PBE run on trigonal Mg2AsCl (space group P3m1, no. 156), -1.2% (0001) biaxial strain finished: strain energy = 2.521 meV per atom, average of the two in-plane principal stresses (tension taken as positive) = -1.251 GPa